According to r²SCAN+rVV10, Na3Tl3CaCl8 in R-3m has a distance to the next valence band of 0.27 eV.

At the r²SCAN+rVV10 level, Rb2SiTeSeS in C2/m shows a distance to the next valence band of 0.00 eV.

At the r²SCAN+rVV10 level, C15H11NO3 in P-1 shows a distance to the next valence band of 0.06 eV.

According to r²SCAN+rVV10, γ-GeTe in Pnma has a distance to the next valence band of 0.00 eV.

At the r²SCAN+rVV10 level, C18H10F12I2N2 in P-1 shows a distance to the next valence band of 0.30 eV.

At the r²SCAN+rVV10 level, C19H13Br2N3O2 in C2/c shows a distance to the next valence band of 0.00 eV.

At the r²SCAN+rVV10 level, Ba6SeS5 in C2/m shows a distance to the next valence band of 0.00 eV.

According to r²SCAN+rVV10, CsScGeCl6 in P312 has a distance to the next valence band of 1.33 eV.